Computed values

| Crystal | Symmetry | Theory | Calculated band gap E<sub>g</sub> [eV] |
|---|---|---|---|
| KAm2Br6 | P-31m | r2SCAN+rVV10 | 0.00 |